Simulation summary

| formula | symmetry | case | theory | remark | result | experiment |
|---|---|---|---|---|---|---|
| Ti-V-Fe compound Ti$_2$VFe | P4/mmm, #123 | Ta on the vanadium site, 1 in every 8 substituted | DFT-PBEsol | - | mean density of states in a window of roughly ±0.4 eV centred on E$_F$ 1.058 states/eV per atom | - |
| TiFeSi | P-62m | Al substituting for Si (next to 3 Fe and 6 Ti), 1 in 9 | DFT-r2SCAN | doubtful: the average over energy may be far from the value at the Fermi level itself, and can even change the other way | mean density of states in a window of roughly ±0.4 eV centred on E$_F$ 0.571 states/eV per atom; spin polarization near the Fermi level 15.56 % | - |
| Heusler MnCo$_2$Sn | - | - | DFT-PBEsol | - | mean density of states in a window of roughly ±0.4 eV centred on E$_F$ 0.450 states/eV per atom; spin polarization near the Fermi level 48.94 %; maximum local spin moment 3.146 μ_B | ordered moment 4 μB (L2_1, for Mn) |
| Ag-Cu-Al compound AgCu$_3$Al$_{12}$ | Fmmm, #69 | Mn on the Cu site (next to 4 Ag and 8 Al), 1 in every 6 substituted | DFT-r2SCAN | - | mean density of states in a window of roughly ±0.4 eV centred on E$_F$ 0.312 states/eV per atom; spin polarization near the Fermi level -9.62 %; net spin magnetisation per cell 3.497 μ_B; maximum local spin moment 3.538 μ_B | - |
| Hf-Zn-In-Pb compound Hf$_6$Zn$_4$InPb | I4/mmm, #139 | - | HSE12s | - | mean density of states in a window of roughly ±0.4 eV centred on E$_F$ 0.609 states/eV per atom; enthalpy of mixing ΔH$_{mix}$ from the P4/mmm end members Hf$_3$Zn$_2$In and Hf$_3$Zn$_2$Pb -2.196 meV/atom | - |
| Ba-Cu-Ga-Al compound Ba$_2$CuGa$_3$Al$_4$ | P$\bar{4}$m2, #115 | - | DFT-PBEsol | - | mean density of states in a window of roughly ±0.4 eV centred on E$_F$ 0.365 states/eV per atom | - |
| La3Cu2BiO8 | P4mm | Fe substituting for Cu (site 1 of 2), 1 in 4 | DFT-r2SCAN | - | mean density of states in a window of roughly ±0.4 eV centred on E$_F$ 0.105 states/eV per atom; maximum local spin moment 2.729 μ_B | - |
| Rh-Pt-Ga compound Rh$_6$PtGa | C2/m, #12 | neutral Ga vacancy, 32-atom supercell | DFT-HSE06 | - | mean density of states in a window of roughly ±0.4 eV centred on E$_F$ 0.812 states/eV per atom | - |
| HfZrAs$_2$S$_2$ | C2, #5 | P on the As site, 1 in every 10 substituted | DFT-PBEsol | - | mean density of states in a window of roughly ±0.4 eV centred on E$_F$ 0.186 states/eV per atom | - |
| Si$_7$C$_5$ | Pm, #6 | neutral Li interstitial, 24-atom supercell | GFN1-xTB (tight binding) | - | mean density of states in a window of roughly ±0.4 eV centred on E$_F$ 0.150 states/eV per atom | - |
| Y-Hf-Zn-Cd compound Y$_8$Hf$_8$Zn$_{15}$Cd | I4mm, #107 | - | SOGGA | - | mean density of states in a window of roughly ±0.4 eV centred on E$_F$ 0.718 states/eV per atom | - |
| Ta-Mn-Ru-Ga compound TaMnRuGa | F$\bar{4}$3m, #216 | neutral Ru-on-Ta antisite, 32-atom supercell | DFT-r2SCAN | - | mean density of states in a window of roughly ±0.4 eV centred on E$_F$ 0.522 states/eV per atom; spin polarization near the Fermi level -12.77 %; net spin magnetisation per cell 11.27 μ_B; maximum local spin moment 3.134 μ_B | - |
| Sr-Ir-Pt-Al compound Sr$_2$IrPt$_3$Al$_4$ | C222, #21 | Fe on the Pt site (4-fold site), 1 in every 9 substituted | DFT-PBEsol | - | mean density of states in a window of roughly ±0.4 eV centred on E$_F$ 0.489 states/eV per atom; spin polarization near the Fermi level -8.10 %; net spin magnetisation per cell 0.277 μ_B; maximum local spin moment 0.499 μ_B | - |
| bcc tantalum | - | substitutional Ba, 1 in every 32 substituted | DFT-PBEsol | - | mean density of states in a window of roughly ±0.4 eV centred on E$_F$ 1.226 states/eV per atom | - |
| PdAuSn4 | P4/mmm | Cd substituting for Sn, 12.5% Cd | DFT-r2SCAN | - | mean density of states in a window of roughly ±0.4 eV centred on E$_F$ 0.366 states/eV per atom | - |
| indium gallium aluminum arsenide (InGa$_2$AlAs$_4$) | C2/m, #12 | neutral As-on-Ga antisite, 32-atom supercell | BEEF-vdW | - | mean density of states in a window of roughly ±0.4 eV centred on E$_F$ 0.364 states/eV per atom | - |
| Y$_2$Fe$_2$CSi$_2$ | C2/m, #12 | Sn on the Si site, 1 in every 8 substituted | DFT-HSE06 | - | mean density of states in a window of roughly ±0.4 eV centred on E$_F$ 0.314 states/eV per atom | - |
| Sr2MgIn2 | P4/mbm | Sn substituting for In, 1 in 12 | r2SCAN+D3(BJ)+SOC | - | mean density of states in a window of roughly ±0.4 eV centred on E$_F$ 0.735 states/eV per atom | - |
| TiPo | P6$_3$/mmc, #194 | Hf on the Ti site, 25% Hf substitution | v2-sregTM | - | mean density of states in a window of roughly ±0.4 eV centred on E$_F$ 0.701 states/eV per atom | - |
| Ti-Nb compound Ti$_4$Nb$_3$ | P2$_1$/m, #11 | - | DFT-r2SCAN | - | mean density of states in a window of roughly ±0.4 eV centred on E$_F$ 1.448 states/eV per atom | - |
| Sc4AsP2Se | P4/mmm | - | HSEsol | - | mean density of states in a window of roughly ±0.4 eV centred on E$_F$ 0.178 states/eV per atom; arithmetic mean of the Voigt and Reuss shear moduli 72.56 GPa; Young's modulus E in the Hill approximation 177.0 GPa; enthalpy of mixing ΔH$_{mix}$ from the Pm$\bar{3}$m end members Sc$_4$As$_3$Se and Sc$_4$P$_3$Se 6.093 meV/atom; Hill-averaged Poisson ratio 0.220; longitudinal wave speed c$_L$ in a polycrystal 6.817 km s⁻¹ | - |
| rock salt scandium nitride | - | - | DFT (LDA) | - | mean density of states in a window of roughly ±0.4 eV centred on E$_F$ 0.041 states/eV per atom | - |
| Ti-Ru-Cu compound Ti$_5$Ru$_4$Cu | P4/m, #83 | neutral Ru vacancy, 30-atom supercell | DFT-PBEsol | - | mean density of states in a window of roughly ±0.4 eV centred on E$_F$ 0.679 states/eV per atom | - |
| tantalum gallium nitride (Ta$_4$Ga$_2$N) | Pbam, #55 | - | DFT-PBEsol | - | mean density of states in a window of roughly ±0.4 eV centred on E$_F$ 0.395 states/eV per atom | - |